Calculated properties

Formula	Symmetry	Method	Remark	Result
tantalum tetrachloride (TaCl4)	C2/m	optB88-vdW//rev-vdW-DF2	not checked against measurements	G_f at 200 °C vs. solid Ta and Cl2 gas at 1 bar (harmonic) -1.237 eV per atom; G_f at 300 °C vs. solid Ta and Cl2 gas at 1 bar (harmonic) -1.173 eV per atom; G_f at 400 °C vs. solid Ta and Cl2 gas at 1 bar (harmonic) -1.110 eV per atom
shcherbinaite (vanadium(V) oxide)	-	rev-vdW-DF2	not checked against measurements; has imaginary modes	G_f at 200 °C vs. solid V and O2 gas at 1 bar (harmonic) -2.067 eV per atom; G_f at 300 °C vs. solid V and O2 gas at 1 bar (harmonic) -2.003 eV per atom; G_f at 400 °C vs. solid V and O2 gas at 1 bar (harmonic) -1.939 eV per atom
pyrite-type PtP2	Pa-3	optB88-vdW//rev-vdW-DF2	not checked against measurements	free energy of formation from the elements (solid Pt + black phosphorus) at 200 °C, harmonic approximation -0.644 eV per atom; free energy of formation from the elements (solid Pt + black phosphorus) at 300 °C, harmonic approximation -0.636 eV per atom; free energy of formation from the elements (solid Pt + black phosphorus) at 400 °C, harmonic approximation -0.627 eV per atom
rhombohedral vanadium triiodide	R-3	optB88-vdW//rev-vdW-DF2	not checked against measurements; open d shells are described poorly without a U	G_f at 200 °C vs. solid V and I2 gas at 1 bar (harmonic) -0.564 eV per atom; G_f at 300 °C vs. solid V and I2 gas at 1 bar (harmonic) -0.506 eV per atom; G_f at 400 °C vs. solid V and I2 gas at 1 bar (harmonic) -0.448 eV per atom